Simulation summary

the lutetium lanthanum oxide LuLaO2 (space group R-3m, No. 166) was studied in SevenNet-l3i5 (machine-learned potential), where its wavenumber of the lowest-lying optical phonon at the Brillouin zone centre (negative if imaginary) equals 54.69 cm^-1.
ordered Rb0.5K0.5Cl (space group Fm-3m, No. 225) was studied in GGA-PBEsol, where its wavenumber of the lowest-lying optical phonon at the Brillouin zone centre (negative if imaginary) equals 96.44 cm^-1, its direction-averaged optical dielectric constant equals 2.729, its long-wavelength index of refraction (isotropic average) equals 1.652 and its optical birefringence (extraordinary minus ordinary) equals 0.000.